Computed values

Crystal; Case; Method; Remark; Result
a 2-atom Ir cluster on bare WC(0001), ending in W; lowest flat-lying form; r2SCAN+rVV10; -; "shortest Ir-Ir distance within the cluster 2.79 Å; shortest distance to a surface W atom 2.46 Å; net Bader charge on the cluster -1.58 e; net Hirshfeld spin moment on the cluster 0.0 μB; adhesion energy against the free cluster frozen in this shape (positive if bound) 12.18 eV"
amorphous mixed oxide of indium, gallium and zinc in the atomic proportions 5:1:6; O atom (neighbours In at 2.06 Å (which has 4 O), Zn at 2.10 Å (4 O), In at 2.19 Å (6 O), In at 2.32 Å (5 O)), non-defective cell, melt-quench realization 4, spectrum broadened by 1 eV, photon energies calibrated using the experimental ZnO peak; LAK with a full core hole on r2SCAN geometries; "such values missed their lab check; a learned potential made the glass"; "onset of the O K-edge absorption (where the cross-section reaches 0.25 Mb) 530.94 eV; centroid of the O K-edge absorption (over 528 to 548 eV) 538.29 eV; peak energy of the O K-edge absorption (1st of 2 peaks) 532.9 eV; peak energy of the O K-edge absorption (2nd of 2 peaks) 538.3 eV"
OH-terminated α-cristobalite SiO₂(101) bearing 4.9 single Si–OH groups per square nanometer; "Cl atom (in CHCl2HfO2; bonded to Hf; one of 2 alike) of the adsorbed product of the step O-HfCl3* + HCOOH → O-HfCl2(O2CH)* + HCl (earlier: HfCl4 binds at O-H and loses Cl as HCl), coverage = 0.61/nm2"; HSE06 ΔSCF on r2SCAN+rVV10 geometries; "not checked against measurements; the product may have lower forms"; core-level Cl 2p3/2 binding-energy shift (relative to Cl bonded to Hf in gaseous HfCl4) -1.34 eV
wurtzite gallium nitride; substitutional silicon on the nitrogen site, spin state with total moment 1 μB for defect charge +4 and 0 μB for defect charge +3, metastable form of the defect at charge +4; r²SCAN; "it has rearranged away from the named sites; one charge is never the lowest (negative U); the same atoms are lower as another defect; an unsure charge correction; such values missed their lab check"; "relaxation energy (charge +4, from the geometry of charge +3) 0.59 eV; Huang Rhys factor (charge +4, from the geometry of charge +3) 21; effective phonon energy (charge +4, along the +4/+3 configuration coordinate) 23 meV; relaxation energy (charge +3, from the geometry of charge +4) 0.62 eV; Huang Rhys factor (charge +3, from the geometry of charge +4) 22; effective phonon energy (charge +3, along the +4/+3 configuration coordinate) 23 meV"
a 6-atom W cluster on monolayer WS2; lowest flat-lying form; r2SCAN+rVV10; -; "shortest W-W distance within the cluster 2.25 Å; shortest distance to a surface S atom 2.38 Å; net Bader charge on the cluster 1.49 e; net Hirshfeld spin moment on the cluster 0.4 μB; adhesion energy against the free cluster frozen in this shape (positive if bound) 5.43 eV"
C vacancy close to the SiO₂/4H-SiC interface, SiO₂ covering both polar faces of the 4H-SiC; 1.3 Å into the 4H-SiC from interface 1, the Si face, (0001), of 4H-SiC against SiO2, at a site bonded to 4 Si, Fermi level at the VBM of 4H-SiC, against graphite; HSE; "one site in one model; not checked against measurements"; "formation energy (charge -1) 7.45 eV; formation energy (charge -2) 10.16 eV"
the reaction Ni(CH2CHCH2)(Cp)* → Ni(Cp)* + CH2CHCH2* on Al/Ni-terminated NiAl(110) precovered with 2.1 CH2CHCH2 per nm²; 0.94 nm² cell; harmonic transition-state theory on RPBE//rev-vdW-DF2; "DFT didn't follow the whole path; may be too fast, as any rise to the separated fragments isn't counted"; log10 of the reaction probability per collision from the gas (300 °C, if the layer doesn't block it) -20.7
gas-phase reaction Ir(CH₂CHCH₂)(CO)₃ + HCOOH → Ir(HCOO)(CO)₃ + CH₃CHCH₂; -; transition-state theory with Eckart tunneling on ωB97M-V//ωB97X-D3(BJ); this method missed its lab check on rates; "log10 of the rate constant in cm³ molecule⁻¹ s⁻¹ (100 °C, high-pressure limit) -29.2; log10 of the rate constant in cm³ molecule⁻¹ s⁻¹ (200 °C, high-pressure limit) -26.1; log10 of the rate constant in cm³ molecule⁻¹ s⁻¹ (300 °C, high-pressure limit) -24.1; log10 of the rate constant in cm³ molecule⁻¹ s⁻¹ (400 °C, high-pressure limit) -22.6"
a-InGaZnO₄ (low density, 5.53 g/cc); "In atom (bonded to 5 O; to 6 O without the defect; 2.96 Å from the defect) at an O vacancy holding two H (charge 0; as two H on metals; the missing O was bonded to 2 In, 1 Ga and 1 Zn; nearest metals Ga at 1.7 Å, Zn at 2.1 Å, In at 2.5 Å, In at 2.8 Å and Ga at 2.9 Å)"; HSE06 on r2SCAN geometries; "such values missed their lab check, which had only other elements; a learned potential made the glass"; quadrupole coupling C_Q of ¹¹⁵In -163 MHz
amorphous mixed oxide of indium, gallium and zinc in the atomic proportions 5:1:3; "In atom (with a share of the trapped electrons; neighbours O at 2.17, 2.21, 2.30, 2.34 and 2.39 Å; nearest metal Zn at 3.11 Å; 2.78 Å from the defect) at interstitial H (charge -1; as a hydroxyl; nearest metals Zn at 2.4 Å, In at 2.6 Å, In at 2.7 Å, In at 2.7 Å and In at 2.8 Å)"; r²SCAN; "not checked against measurements; a learned potential made the glass; it may ionize in a larger cell; metals trap two of the electrons, and in HSE06 such forms are almost never as stable as charge +1; without the cell's charged background, about 0.2 eV higher per unit of positive charge; with the core hole its sign may differ"; "initial-state In 1s binding-energy shift (relative to its element's mean in the defect-free film) 0.62 eV; initial-state In 1s binding-energy shift (relative to the same atom without the defect) 0.33 eV"
hydroxylated anatase TiO₂(001) with 4.7 μ1-OH per nm²; etch step HCl(g) → Cl (on 1 Ti) + H (on 1 O) (HCl splitting its H-Cl bond, starting over Ti and O), cell area 1.28 nm²; r2SCAN+rVV10; -; "Cl-H distance at the transition state (a bond that the reaction breaks) 1.47 Å; lower bound on the transition state's imaginary frequency 451 cm-1"
O-precovered Mo(110) (θ = 0.5 ML, threefold hollows, 2×1 structure); (dimethylamino)trimethylsilane adsorbed, 1.12 nm² periodic slab, gas held at 10 Pa; transition-state theory on rev-vdW-DF2//r2SCAN+rVV10; not checked against measurements; log10 of the equilibrium fractional coverage by the intact molecule, ignoring reactions (250 °C) -8.9